Calculated properties

compound, case, method, remark, nuclear quadrupole coupling constant C_Q of ¹⁷O [MHz], quadrupolar asymmetry
InGaZnO4 quenched into the amorphous state at 3 K ps⁻¹, "O atom (bonded to 1 Ga and 2 Zn; 3.16 Å from the defect) at interstitial H (charge +1; as a hydroxyl; nearest metals Zn at 2.4 Å, Zn at 2.4 Å, In at 2.6 Å, Zn at 2.7 Å and In at 2.9 Å)", r2SCAN, such values missed their lab check; a learned potential made the glass, 5.51, 0.29